{"formula": "m-zirconium dioxide", "case": "pair made of Hf at the Zr position and Si at the Zr position, charge -1, spin 1/2, about C1 symmetry, nucleus: O with 3 Zr at 2.08 to 2.18 Å, 2.69 Å from the atom with the most spin", "xc": "DFT-HSE06", "isotropic ¹⁷O hyperfine coupling a [MHz]": -25.1, "axial ¹⁷O hyperfine coupling b (A∥ = a + 2b) [MHz]": -3.50, "quadrupole coupling eQVzz/h of ¹⁷O [MHz]": 0.90, "field-gradient asymmetry η": 0.49, "net spin on the atom (in its Voronoi cell) [electrons]": 0.038, "net s spin on the atom (in its PAW sphere) [electrons]": 0.003}
{"formula": "zinc-blende aluminum arsenide", "case": "pair made of a H interstitial defect and a H interstitial defect, charge 0, nearly D2d symmetry, local vibrational mode: the 2nd highest of 3, mainly a rattling of the whole H2 molecule, 2-fold degenerate", "xc": "RPBE at r²SCAN's lattice", "harmonic wavenumber (64-site cell, one k-point) [cm-1]": 702}
{"formula": "I loss from SiH2I* to give SiH2* and I* on the Si-terminated (210) facet of HfSi (axis convention b < c < a)", "xc": "rev-vdW-DF2", "remark": "this method missed its lab check", "activation barrier from the adsorbed reactant [eV]": 0.00}
{"formula": "amorphous phosphosilicate with a 1:8 phosphorus-to-silicon atom ratio (represented by Si32P4O74)", "case": "reaction Si-O + H2S → Si-SH + H-O of one molecule with one Si-O bond, single reaction site picked for a low TS: breaking bond 1.63 Å, first shell of attacked Si 4 O, first shell of leaving O 2 Si, angle at leaving atom 127°", "xc": "transition-state theory on r²SCAN+rVV10", "remark": "not checked against measurements; the glass is a bond-switching model; no tunnelling or back reaction", "log10 of the prefactor in s⁻¹ (including the zero-point term, 900 °C)": 12.1}
{"formula": "amorphous Ga-Zn oxide (Ga:Zn = 1:5)", "case": "hydroxyl's O at an O vacancy holding two H (charge +2)", "xc": "LAK ΔSCF on r²SCAN geometries", "remark": "a learned potential made the glass; some sites include a lasting rearrangement of the glass", "scatter (1σ) of the core-level O 1s binding-energy shift (over 7 sites) [eV]": 0.36}
{"formula": "BN", "sg": "F-43m", "case": "C on B's site, net spin 0 μB at charge +1 and 1 μB at charge 0", "xc": "HISS", "remark": "one charge is never the lowest (negative U); such values missed their lab check", "relaxation energy (charge +1, from the geometry of charge 0) [eV]": 2.32, "Huang Rhys factor (charge +1, from the geometry of charge 0)": 20, "effective phonon energy (charge +1, along the +1/0 configuration coordinate) [meV]": 111, "effective phonon energy (charge 0, along the +1/0 configuration coordinate) [meV]": 83, "emission width at 0 K (hole capture at charge 0) [eV]": 0.82}
{"formula": "(111) CaF2", "case": "reaction Ca(py)* + 2 F* → Ca vacancy + CaF2(py)(g) (py = pyridine) at a top Ca atom (originally bonded to 7 F), lateral cell area of 1.52 nm²", "xc": "rev-vdW-DF2//r²SCAN+rVV10", "remark": "not checked against measurements", "desorption energy of the etch product [eV]": 5.48}
{"formula": "rhombohedral LAO", "case": "Ru interstitial defect", "xc": "DD-RSH-CAM", "remark": "a lower state may be missing; less sure for a partly filled d or f shell; r2SCAN misplaces the host's 4f levels; the carriers may be the host's own; a charge may not be stable; the host's gap may be too wide; this method missed its lab check", "transition level above valence band (+5/+4) [eV]": 0.51, "transition level below conduction band (+5/+4) [eV]": 5.91}
{"formula": "cubic cobalt", "sg": "#225", "case": "Sn on a lattice site", "xc": "RPBE", "remark": "this method missed its lab check", "change in formation energy at a hydrostatic volume change of -1.5% [meV]": 163, "change in formation energy at a hydrostatic volume change of +1.5% [meV]": -156, "change in formation energy at -2% biaxial strain in the (111) plane [meV]": 328, "change in formation energy at +2% biaxial strain in the (111) plane [meV]": -289, "change in formation energy at -1% strain under uniaxial stress along [100] [meV]": 29, "change in formation energy at +1% strain under uniaxial stress along [100] [meV]": -28}
{"formula": "the reaction CH3OH* → CH3* + OH* on Ru(0001) precovered with 1.3 cod per nm²", "case": "1.59 nm² cell, cod: 1,5-cyclooctadiene", "xc": "rev-vdW-DF2", "remark": "this method missed its lab check on clean surfaces' barriers; the clean surface's cell may differ in width", "energy of the transition state less that on the clean surface, both relative to the gas [eV]": 0.03}
{"formula": "WF6* dissociation into WF5* and F* on the Si-terminated (112) surface of tetragonal WSi2 with 7.2 preadsorbed H atoms per nm²", "case": "simulation cell of 1.24 nm² in the surface plane", "xc": "RPBE//rev-vdW-DF2", "remark": "the layer rearranges into a higher form than its reference, and a lower one may exist; only an estimate, as no saddle converged; the clean surface's value is doubtful; it binds differently on the clean surface", "energy of the transition state less that on the clean surface, both relative to the gas [eV]": 0.65}
{"formula": "bixbyite In2O3", "sg": "Ia-3", "case": "N on O's site next to a vacancy of In, on the In site with 6 O neighbours at a mean 2.19 Å, net spin 0 μB at charge +2 and 1 μB at charge +1", "xc": "DD-r²SCAN", "remark": "it has rearranged away from the named sites; one charge is never the lowest (negative U)", "transition level above valence band (+2/+1) [eV]": 2.70, "transition level below conduction band (+2/+1) [eV]": 0.82}
{"formula": "rutile TiO2 with 1 Be for Ti and 1 W for Ti in 8 formula units", "case": "lowest arrangement found, stress-free, space group P1, the ideal rutile cell's axes a ≤ b", "xc": "r²SCAN+rVV10", "remark": "this method missed its lab check; the rutile cell is partly reconstructed; the cell is polar, so this may be a frozen ferroelectric's response; undoped rutile TiO2 comes out much too soft", "soft-mode share of the ionic permittivity along a": 0.19}
{"formula": "O dangling bond (backed by two Hf) with F in place of the O near the interface of amorphous HfO2 on monolayer WS2", "case": "a-HfO2 side of interface 2, d = 1.5 Å", "xc": "HISS", "remark": "one site in one model; shallow levels aren't counted", "stable charge across the gap of monolayer WS2 [e]": 0.00}
{"formula": "gaseous Rh(C5Me5)", "case": "name: (pentamethylcyclopentadienyl)rhodium", "xc": "binary-encounter-Bethe (BEB) theory on G0W0 levels//ωB97X-D3(BJ)", "remark": "not checked against measurements", "electron-impact ionization rate coefficient (Maxwellian electrons, kT = 2 eV) [m³/s]": 3.5e-15, "electron-impact ionization rate coefficient (Maxwellian electrons, kT = 3 eV) [m³/s]": 1.7e-14, "electron-impact ionization rate coefficient (Maxwellian electrons, kT = 5 eV) [m³/s]": 7.4e-14, "electron-impact ionization rate coefficient (Maxwellian electrons, kT = 10 eV) [m³/s]": 3e-13}
{"formula": "heavily beryllium-doped SiGe (F-43m, 1.5×10²¹ dopant atoms/cm³ on 6.25% of the germanium sites)", "case": "ordered alloy, neutral dopants in a periodic supercell, undoped r2SCAN lattice parameters, without SOC", "xc": "DFT-r2SCAN", "remark": "not checked against measurements", "number of free holes per dopant": 2}
{"formula": "H3O⁺-assisted cleavage of the Ti–N bond in TiF3-NHTi(OH)3 (a model cluster for the oxidized titanium nitride surface) by HF in water", "case": "pathway with the new ligand coordinating to the metal first, 3 additional explicit waters, preformed etchant complex at 1 mol/L", "xc": "ωB97M-V/C-PCM//B3LYP-D4", "remark": "this method missed its lab check; the change with temperature is unreliable; the metal has fewer neighbors than in many solids, so may react far more easily than its film; the metal may hold too few waters; ωB97M-V's barriers on metals are below measured ones; forms with a further bridge, which can be much lower, were left out", "log10 of the Eyring rate per bond in s⁻¹ (80 °C, 1 mol/L of preassociated etchant)": 7.6}
{"formula": "the intermediate in the aqueous cleavage of the Ga-O bond of GaCl2(H2O)-OGa(OH)2(H2O) (a cluster model of Ga2O3) by HF with H3O⁺", "case": "3 further explicit waters, etchant at 1 mol/L, its parts already together, a path on which the metal first binds the new group; at this point: with the bond whole and a new group other than water on the metal", "xc": "B3LYP-D4/C-PCM", "Ga-O distance (bond to the leaving group) [Å]": 1.863, "Ga-F distance (new bond) [Å]": 1.849, "angle between the new bond and the bond to the leaving group [degrees]": 101}
{"formula": "As_Ga substitutional defect near the HfO2/GaAs(110) interface", "case": "1.1 Å into the GaAs from interface 2, the lower (110) face of GaAs against HfO2, site bonded to 3 As + 1 O", "xc": "TASK", "remark": "one site in one model; a metastable level in HSE06; includes a wider rearrangement of the stack; not converged with the cell's size; the same calculation in HSE06 missed its lab check", "transition level above valence band of GaAs (0/-1) [eV]": 0.97}
{"formula": "Mo(110)-(2×1)-O surface, 0.5 ML O in threefold hollows", "case": "band of the rock of CH3 bonded to N (mixed with the antisymmetric N-C stretch of CH3 bonded to N; the 3rd highest in wavenumber of 4 such; 2 modes per cell) at the reacting site after the step SiMe3(NMe2) → SiMe3* + NMe2*, lateral cell size 1.1 nm²", "xc": "r²SCAN+rVV10", "remark": "the product may have lower forms", "share of the named motion in the band [%]": 71}
{"formula": "bare (111) slab of bixbyite-phase Y2O3", "case": "C atom (in C2H5S; bonded to 2 H, C and S) of reacted EtSH (split into C2H5S (on Y) and H (on O)), θ = 0.52 nm⁻²", "xc": "r²SCAN ΔSCF on r²SCAN+rVV10 geometries", "remark": "not checked against measurements; other products may be lower", "core-level C 1s binding-energy shift (relative to C bonded to 2 H, C and S in gaseous EtSH) [eV]": -1.36, "initial-state part of the C 1s shift (relative to C bonded to 2 H, C and S in gaseous EtSH) [eV]": -0.06, "final-state (screening) part of the C 1s shift (relative to C bonded to 2 H, C and S in gaseous EtSH) [eV]": -1.30}
{"formula": "Ba-Ta co-doped m-ZrO2 (P21/c), 6.25 cat% Ba and 12.5 cat% Ta", "case": "fully relaxed, single Zr26Ta4Ba2O64 SQS", "xc": "r²SCAN+rVV10", "remark": "not checked against measurements", "shortest edge of the pseudocubic cell [Å]": 5.179, "middle edge of the pseudocubic cell [Å]": 5.236, "longest edge of the pseudocubic cell [Å]": 5.316}
{"formula": "tetragonal P42/nmc Hf0.5Zr0.5O2 co-doped with Ta on 12.5% of cation sites and N on 6.25% of anion sites", "case": "fully relaxed, single Hf14Zr14Ta4O60N4 SQS", "xc": "r²SCAN+rVV10", "remark": "the tetragonal cell is distorted, and is tetragonal only on average; the atoms moved further after the cell was relaxed, which leaves some stress", "effective coordination number of Ta": 5.3, "mean bond length of Ta [Å]": 2.005, "effective coordination number of Hf": 6.5, "mean bond length of Hf [Å]": 2.135, "effective coordination number of Zr": 6.6, "mean bond length of Zr [Å]": 2.149}
{"formula": "tetragonal Ru2Al3", "sg": "#139", "case": "Ca at the Al position, lowest-energy inequivalent site", "xc": "DFT-r2SCAN", "Bader charge of Ca [e]": 1.16, "magnetic moment of Ca [μB]": 0, "relaxation volume [Å³]": 11.3, "shortest Ca-Ru distance [Å]": 2.75, "shortest Ca-Al distance [Å]": 2.83}
{"formula": "amorphous multicomponent oxide with In, Ga and Zn cations in a mole ratio of 1:4:1", "case": "metal with a share of the trapped electrons at interstitial H (charge -1; with two electrons trapped on metals)", "xc": "LAK ΔSCF on r²SCAN geometries", "remark": "not checked against measurements; a learned potential made the glass; without the cell's charged background, about 0.2 eV higher per unit of positive charge; some sites may ionize in a larger cell; some sites aren't minima in HSE06; most sites include a lasting rearrangement of the glass; most sites are probably less stable than at charge +1", "core-level In 3d binding-energy shift (relative to its element's mean in the defect-free film, mean over 33 sites where that is In) [eV]": -0.50, "core-level In 3d binding-energy shift (relative to its element's mean in the defect-free film, lowest of 33 sites where that is In) [eV]": -0.89, "core-level In 3d binding-energy shift (relative to its element's mean in the defect-free film, highest of 33 sites where that is In) [eV]": -0.02, "core-level In 3d binding-energy shift (relative to its element's mean in the defect-free film, mean over the 9 sites where it's bonded to 3 O) [eV]": -0.43, "core-level In 3d binding-energy shift (relative to its element's mean in the defect-free film, mean over the 16 sites where it's bonded to 4 O) [eV]": -0.51, "core-level In 3d binding-energy shift (relative to its element's mean in the defect-free film, mean over the 8 sites where it's bonded to 5 O) [eV]": -0.54}
{"formula": "amorphous Ga-Zn oxide (Ga:Zn = 1:2)", "case": "O atom (bonded to 1 Ga and 2 Zn at 1.82 to 1.93 Å), defect-free, quenched sample 6", "xc": "DFT-r2SCAN", "remark": "such values missed their lab check; a learned potential made the glass; the sign means little, as η is near 1", "quadrupole coupling C_Q of ¹⁷O [MHz]": 4.71, "field-gradient asymmetry η": 0.93}
{"formula": "rutile magnesium fluoride", "case": "Ru interstitial defect", "xc": "DFT-HSE06", "remark": "a lower state may be missing; less sure for a partly filled d or f shell; the carriers may be the host's own; a charge may not be stable; the host's gap may be too narrow; this method missed its lab check", "transition level above valence band (+4/+3) [eV]": 0.77, "transition level below conduction band (+4/+3) [eV]": 8.70}
{"formula": "Mo2C", "sg": "Pbcn", "case": "interstitial Pd", "xc": "RPBE on r²SCAN geometries", "remark": "not checked against measurements", "solution energy (against bulk Pd) [eV]": 5.29}
{"formula": "germanium-I", "case": "pair made of S on a lattice site and the vacancy, at the measured lattice, charge +1, spin 1/2, about Cs symmetry, nucleus: Ge with 3 Ge at 2.46 to 2.48 Å, with the most spin", "xc": "PBEsol on HSE06 geometries", "remark": "probably depends on the cell's size; sensitive to the k-mesh", "net spin on the atom (in its Voronoi cell) [electrons]": 0.203}
{"formula": "the reaction AlH2(iPr-amd)* → AlH(iPr-amd)* + H* on Al/Cu-terminated η2-CuAl(001) (axes b < c < a)", "case": "iPr-amd: N,N'-diisopropylacetamidinate", "xc": "RPBE//rev-vdW-DF2", "remark": "this method puts whole depositions too far uphill", "reaction energy (each species adsorbed separately) [eV]": 0.32}
{"formula": "clean AlN(10-10)", "case": "reaction Ga(CH3)3(g) → Ga(CH3)2* + CH3* (dissociative adsorption; Ga(CH3)2 goes to the N atom and CH3 to the Al atom) at two top atoms that face each other across a trough (bare Al and bare N), 1.23 nm² cell", "xc": "ωB97M-V//r²SCAN+rVV10", "remark": "r2SCAN+rVV10 missed its lab check on barriers; a higher saddle may lie on the way; the saddle covers only a later part of the step; the saddle may be that of another motion", "activation barrier (from the start of the path) [eV]": 0.03, "transition-state energy (relative to the separated reactants) [eV]": -2.10}
{"formula": "wurtzite AlN co-doped with Mg (8.33% of cation sites) and Si (8.33% of cation sites)", "case": "(0001)-oriented film at +3% epitaxial strain, biaxial, one Al40Mg4Si4N48 special quasirandom structure, uniform switching through the hexagonal layered (h-BN-type) phase", "xc": "DFT-PBEsol", "remark": "the same calculation in r2SCAN+rVV10 missed its lab check; real films switch at far lower fields", "intrinsic coercive field from the path's steepest slope (forward) [MV/cm]": 21.0, "intrinsic coercive field from the path's steepest slope (backward) [MV/cm]": 21.0}